First-principles data

We ran HSE06 hybrid DFT on CrOF (space group Pmmn, #59) and found that its calculated minimum direct band gap is 4.08 eV.
We ran r2SCAN shifted to the HSE06 gap on RuW2Se4 (ruthenium tungsten selenide) (space group P-1, #2) and found that its refractive index n (λ → ∞) is 3.76, its high-frequency dielectric constant ε∞ is 14.2, its optical constant n at 589 nm is 3.99, its birefringence in the long-wavelength limit is 0.239, its optical anisotropy Δn (589 nm) is 1.419 and its direct absorption onset at α = 1 μm⁻¹ is 1.10 eV.
We ran r2SCAN meta-GGA on Mn2Fe3Al3 (space group Immm) and found that its mean net atomic charge of Mn from Bader analysis is -0.12 e, its mean net atomic charge of Fe from Bader analysis is -0.78 e and its mean net atomic charge of Al from Bader analysis is 0.85 e.
We ran r2SCAN meta-GGA on BaZrSe3 (barium zirconium selenide) (space group Pnma, #62) and found that its r2SCAN Eg w/o SOC is 1.01 eV.
We ran r2SCAN shifted to the HSE06 gap+SOC on Tl2ThI4Br2 (space group C2/m) and found that its 589 nm refractive index along an indicatrix axis inclined at 21° to a is 2.24, its RI at 589 nm (along b) is 2.29 and its n(589 nm) at 15° from c is 2.33.
When lithiowodginite (LiTa3O8) is calculated with r2SCAN meta-GGA, the effective mass of electrons at an angle of 6° to the normal of the (100) plane is 0.88 m_e, the electron m* (∥ b) is 1.7 m_e and the effective mass mn* for electrons 6° away from the c axis is 2.2 m_e.
We ran r2SCAN meta-GGA on intermetallic MgAgZn2 (space group I-4m2, #119) and found that its hyperbolic bandwidth is 0.00 eV and its average interband ε₂ between 800 and 2500 nm is 59.
When intermetallic WPd2Cu (space group R3m, #160) is calculated with r2SCAN meta-GGA, the ε2^inter(0.5 eV) is 58, the ε2^inter(0.75 eV) is 60, the ε2^inter(1 eV) is 49, the ε2^inter(1.25 eV) is 38, the ε2^inter(1.5 eV) is 29 and the ε2^inter(2 eV) is 21.
We ran r2SCAN meta-GGA on KCaVO4 (potassium calcium vanadium oxide) (space group Cmcm, #63) and found that its minimum vanadium–oxygen bond distance d_min is 1.68 Å, its minimum calcium–oxygen bond distance d_min is 2.31 Å and its minimum potassium–oxygen bond distance d_min is 2.57 Å.
We ran r2SCAN+rVV10 on Y4AuTe2S (space group P2/m, #10) and found that its average interband ε₂ between 800 and 2500 nm is 22.
We ran r2SCAN meta-GGA on ScFe2RuC (space group P4/mmm) and found that its G is 90.7 GPa, its Young's modulus of elasticity is 232 GPa, its Poisson ratio is 0.28, its crystal density is 7.21 g/cm^3, its B is 174 GPa and its universal elastic anisotropy index is 0.57.
When Fr2AgBr4 (francium silver bromide) (space group I4/mmm, #139) is calculated with r2SCAN+rVV10, the small-sphere absorption in water over the 400–700 nm range is 6.1 μm²/μm³ and the small-sphere absorption in water over the 700–1350 nm range is 19 μm²/μm³.